Simulation summary

- amorphous GeS2, reaction S-S + HBr → S-Br + H-S of one molecule with one S-S bond, at one 2.06 Å bond picked for a low product, with the attacked S bonded to 1 S and 1 Ge, and the leaving S to 1 S and 1 Ge at an angle of 114° to the bond, in the product: r2SCAN+rVV10 (remark: a learned potential made the glass) S(attacked)–S(leaving) distance 3.17 angstrom, S(attacked)–Br(molecule) distance 2.20 angstrom, r(Br_mol···H_transferred) 6.45 angstrom, d(S_leaving–H_transferred) 1.35 angstrom